Computed values

formula  symmetry  method  result
YKCs<sub>2</sub>Cl<sub>6</sub>  P2<sub>1</sub>/c, no. 14  r²SCAN+rVV10  ⟨V<sub>Bader</sub>⟩(Cs) 40.5 Å^3; ⟨V<sub>Bader</sub>⟩(K) 19.8 Å^3; ⟨V<sub>Bader</sub>⟩(Y) 13.7 Å^3; ⟨V<sub>Bader</sub>⟩(Cl) 36.8 Å^3
Ba2Au6Sn3  P-62m  r2SCAN  ⟨V<sub>Bader</sub>⟩(Ba) 27.1 Å^3; ⟨V<sub>Bader</sub>⟩(Au) 28.3 Å^3; ⟨V<sub>Bader</sub>⟩(Sn) 22.6 Å^3